Simulation summary

Crystal & Symmetry & System & Method & Average volume per atom [Å³ per atom] \\
\hline
S₂TeZn₃ & P3m1 & +1% isotropic strain within the (0001) plane & LDA & 21.6 \\